DFT results

## orthorhombic HfCoCuAl (space group Pmm2)
WC results
volume: 14.3 A^3/atom

## monoclinic LaScTa2O8 (space group C2)
DFT (r2SCAN) results
remark: doubtful
hole eff. mass (directional harmonic avg.): 2.274 mₑ